CaEr2S4 (Pnma): theory against experiment

### Density
| source | value | notes |
|---|---|---|
| expt. | 5.18 g/cm³ | orthorhombic |
| DFT (r2SCAN) | 5.16 g/cm³ | calculated |